InBiTe2 (R-3m) by DFT (r2SCAN) -> elastic stiffness c44 35.54 GPa, Poisson's ratio νH in the Hill approximation 0.221, isotropic aggregate VP 2.961 km/s, aggregate shear-wave velocity VS 1.773 km/s, Debye temperature from elastic constants 180.7 K
wurtzite germanium carbide by MACE-MPA-0 (machine-learned potential) -> elastic stiffness c44 86.41 GPa, Poisson's ratio νH in the Hill approximation 0.244, empirical-model Hv 16.46 GPa, isotropic aggregate VP 7.547 km/s, aggregate shear-wave velocity VS 4.389 km/s, Debye temperature from elastic constants 626.1 K
LiYbAg2Sb2 (P-3m1) by PET-OMat-S (machine-learned potential) -> elastic stiffness c44 16.34 GPa, highest Γ-point phonon frequency of the simulation cell 272.6 1/cm, Poisson's ratio νH in the Hill approximation 0.365, isotropic aggregate VP 3.285 km/s, aggregate shear-wave velocity VS 1.515 km/s, Debye temperature from elastic constants 181.3 K
ZrNiCuAl (P-3m1) by PET-OMat-S (machine-learned potential) -> elastic stiffness c44 58.55 GPa, Poisson's ratio νH in the Hill approximation 0.298, isotropic aggregate VP 5.700 km/s, aggregate shear-wave velocity VS 3.057 km/s, Debye temperature from elastic constants 411.5 K
Sr2SbBr (R-3m, No. 166) by PET-OMat-S (machine-learned potential) -> elastic stiffness c44 9.80 GPa, Poisson's ratio νH in the Hill approximation 0.272, isotropic aggregate VP 2.931 km/s, aggregate shear-wave velocity VS 1.641 km/s, Debye temperature from elastic constants 161.9 K
NbSeSH (R3m, No. 160), m/n superlattice, m = 2, n = 2 by r²SCAN+D3(BJ) -> elastic stiffness c44 13.92 GPa, Poisson's ratio νH in the Hill approximation 0.237
WMoRuRh (P4/mmm, No. 123), m/n superlattice, m = 2, n = 2 by PET-OMat-S (machine-learned potential) -> elastic stiffness c44 161.5 GPa, Poisson's ratio νH in the Hill approximation 0.297, isotropic aggregate VP 5.703 km/s, aggregate shear-wave velocity VS 3.063 km/s, Debye temperature from elastic constants 413.9 K
BaSrLa2N2O2 (R3m, No. 160), m/n superlattice, m = 1, n = 1 by MACE-MPA-0+D3(BJ) (machine-learned potential) -> elastic stiffness c44 48.79 GPa, Poisson's ratio νH in the Hill approximation 0.266, isotropic aggregate VP 5.177 km/s, aggregate shear-wave velocity VS 2.925 km/s, Debye temperature from elastic constants 365.2 K
Y2MoO2 (I4/mmm, No. 139) by SevenNet-0 (machine-learned potential) -> elastic stiffness c44 3.29 GPa, highest Γ-point phonon frequency of the simulation cell 466.9 1/cm, Poisson's ratio νH in the Hill approximation 0.384, isotropic aggregate VP 4.104 km/s, aggregate shear-wave velocity VS 1.778 km/s, Debye temperature from elastic constants 220.5 K
Y2Co3Ru3Ni4 (P6/mmm, No. 191), m/n superlattice, m = 1, n = 1 by PET-OMat-S (machine-learned potential) -> elastic stiffness c44 66.01 GPa, Poisson's ratio νH in the Hill approximation 0.314, isotropic aggregate VP 5.334 km/s, aggregate shear-wave velocity VS 2.779 km/s, Debye temperature from elastic constants 377.9 K
Ca2Ni3CuSiGe (P3m1, No. 156), m/n superlattice, m = 1, n = 1 by SevenNet-0 (machine-learned potential) -> elastic stiffness c44 15.55 GPa, highest Γ-point phonon frequency of the simulation cell 347.1 1/cm, Poisson's ratio νH in the Hill approximation 0.296, isotropic aggregate VP 4.628 km/s, aggregate shear-wave velocity VS 2.492 km/s, Debye temperature from elastic constants 317.7 K
Mn4Al2InGa (P4/mmm, No. 123), m/n superlattice, m = 1, n = 1 by PET-OMat-S (machine-learned potential) -> elastic stiffness c44 86.30 GPa, Poisson's ratio νH in the Hill approximation 0.237, isotropic aggregate VP 5.451 km/s, aggregate shear-wave velocity VS 3.202 km/s, Debye temperature from elastic constants 436.1 K